First-principles data

Within DFT-r2SCAN, CaTeF6 (Fm-3m) is found to have an energy of formation of -2.88 eV per atom.
LaPtGeO (P4/nmm) was studied in DFT-r2SCAN, where its bulk modulus equals 89 GPa.